Compound	Space group	Case	Theory	Resistivity times mean free path, ρλ (along c) [10⁻¹⁶ Ω m²]
Pd2Cu	P63/mmc	-	r²SCAN	9.452
ZrPdGa	P-6m2	-	r²SCAN	4.955
BaLaSi2Ge2	P-3m1	-	r²SCAN	33.87
Cd2LaZn3	P6/mmm	on the lattice of Mg2LaZn3	GGA-PBEsol	13.60
Ti5Mo	P4/mmm	-	r²SCAN	16.36
GaSn	P-6m2	-	r²SCAN	6.023
Ti4RuPd	P4/mmm	-	r²SCAN	17.04
SrMgGa2	R3m	-	r²SCAN	15.41